Task: estimate the SevenNet-0 (machine-learned potential) result for NaLiTa2O6 (R3).
Answer: formation energy -2.68 eV per atom

Task: estimate the revPBE result for Zr<sub>2</sub>Rh<sub>2</sub>BiSb (R3m) (remark: doubtful: it includes the strain energy of another functional's geometry).
Answer: formation energy -0.85 eV per atom

Task: estimate the r2SCAN+rVV10 result for a free-standing 2D crystal of Sn<sub>3</sub>GeSe<sub>8</sub> (P-3m1) (1 layer) (remark: doubtful: it includes the strain energy of another functional's geometry).
Answer: formation energy -0.30 eV per atom

Task: estimate the MACE-MPA-0 (machine-learned potential) result for tetragonal FeTe (P4/nmm) (remark: doubtful: it includes the strain energy of another functional's geometry).
Answer: formation energy -0.06 eV per atom

Q: What does DFT (r2SCAN) give for NbMoN<sub>2</sub> (P3m1)?
A: The formation energy is -0.86 eV per atom.

Q: What does PBE+D3 give for CdHgSeTe (R3m) (remark: doubtful: it includes the strain energy of another functional's geometry)?
A: The formation energy is -0.28 eV per atom.

Task: estimate the MACE-MPA-0 (machine-learned potential) result for TiSnSi<sub>2</sub>O<sub>8</sub> (P3m1).
Answer: formation energy -2.58 eV per atom

Q: What does PBE+D3 give for Si<sub>3</sub>GeC<sub>2</sub> (Cc) (remark: doubtful: it includes the strain energy of another functional's geometry)?
A: The formation energy is 0.14 eV per atom.